1. Mo5Al22 [No. 43]: r2SCAN mean Bader charge (Mo) -2.26 e, mean Bader charge (Al) 0.51 e
2. CaRh2Ge2 [No. 129]: r2SCAN mean Bader charge (Ca) 1.44 e, mean Bader charge (Rh) -0.81 e, mean Bader charge (Ge) 0.09 e
3. Ca6Pd2Si [No. 189]: r2SCAN mean Bader charge (Ca) 1.27 e, mean Bader charge (Pd) -2.45 e, mean Bader charge (Si) -2.70 e
4. Ba2Pt4AgZn3 [No. 115]: r2SCAN mean Bader charge (Ba) 1.32 e, mean Bader charge (Pt) -0.94 e, mean Bader charge (Ag) -0.03 e, mean Bader charge (Zn) 0.38 e
5. Sc2Pt2Sn [P4/mbm]: r2SCAN mean Bader charge (Sc) 1.66 e, mean Bader charge (Pt) -1.59 e, mean Bader charge (Sn) -0.15 e
6. SrReON2 [No. 1]: r2SCAN mean Bader charge (Sr) 1.59 e, mean Bader charge (Re) 2.40 e, mean Bader charge (O) -1.30 e, mean Bader charge (N) -1.34 e
7. ScMnFeSi2 [No. 119]: r2SCAN mean Bader charge (Sc) 1.59 e, mean Bader charge (Mn) 0.21 e, mean Bader charge (Fe) -0.14 e, mean Bader charge (Si) -0.83 e
8. C13H11ClF2N2O3 [No. 2]: r²SCAN+rVV10 mean Bader charge (C) 0.51 e, mean Bader charge (H) 0.08 e, mean Bader charge (O) -1.16 e, mean Bader charge (N) -1.27 e, mean Bader charge (Cl) -0.21 e, mean Bader charge (F) -0.68 e
9. Sc2Ni7 [No. 194]: r2SCAN mean Bader charge (Sc) 1.60 e, mean Bader charge (Ni) -0.46 e
10. BaLaAl4 [No. 216]: r2SCAN mean Bader charge (Ba) 0.90 e, mean Bader charge (La) 1.15 e, mean Bader charge (Al) -0.51 e
11. RhPd2AgIn4 [No. 166]: r2SCAN mean Bader charge (Rh) -0.75 e, mean Bader charge (Pd) -0.63 e, mean Bader charge (Ag) -0.27 e, mean Bader charge (In) 0.57 e
12. SnSbAsSe [No. 160]: r²SCAN+rVV10 mean Bader charge (Sn) 0.76 e, mean Bader charge (Sb) 0.38 e, mean Bader charge (As) -0.38 e, mean Bader charge (Se) -0.76 e
13. Zr6Fe7Al16 [No. 225]: r2SCAN mean Bader charge (Zr) 1.18 e, mean Bader charge (Fe) -2.54 e, mean Bader charge (Al) 0.67 e
14. Ce3CuSnS7 [No. 173]: r2SCAN mean Bader charge (Ce) 1.91 e, mean Bader charge (Cu) 0.40 e, mean Bader charge (Sn) 1.59 e, mean Bader charge (S) -1.10 e
15. BaZn2Bi2 [No. 62]: r²SCAN+rVV10 mean Bader charge (Ba) 1.31 e, mean Bader charge (Zn) 0.17 e, mean Bader charge (Bi) -0.82 e
16. Lu15YO24 [C2]: r2SCAN mean Bader charge (Lu) 2.18 e, mean Bader charge (Y) 2.20 e, mean Bader charge (O) -1.46 e
17. NiSe3O9 [No. 9]: r²SCAN+U mean Bader charge (Ni) 1.46 e, mean Bader charge (Se) 2.64 e, mean Bader charge (O) -1.04 e
18. Ti4TaB6 [Cmmm]: r2SCAN mean Bader charge (Ti) 1.31 e, mean Bader charge (Ta) 1.57 e, mean Bader charge (B) -1.13 e
19. CaCrO4 [No. 63]: r2SCAN mean Bader charge (Ca) 1.67 e, mean Bader charge (Cr) 2.19 e, mean Bader charge (O) -0.96 e
20. Sb17S27 [No. 1]: r²SCAN+rVV10 mean Bader charge (Sb) 1.28 e, mean Bader charge (S) -0.81 e
21. La4RhAg3 [No. 123]: r2SCAN mean Bader charge (La) 1.31 e, mean Bader charge (Rh) -1.56 e, mean Bader charge (Ag) -1.22 e
22. Rh2MnPb [No. 225]: r2SCAN mean Bader charge (Rh) -0.62 e, mean Bader charge (Mn) 0.85 e, mean Bader charge (Pb) 0.39 e
23. Cs3Ag2PuCl8 [No. 12]: r²SCAN+U mean Bader charge (Cs) 0.89 e, mean Bader charge (Ag) 0.58 e, mean Bader charge (Pu) 2.02 e, mean Bader charge (Cl) -0.73 e
24. Na2BiPuO6 [R3]: r²SCAN+U mean Bader charge (Na) 0.89 e, mean Bader charge (Bi) 2.08 e, mean Bader charge (Pu) 2.74 e, mean Bader charge (O) -1.10 e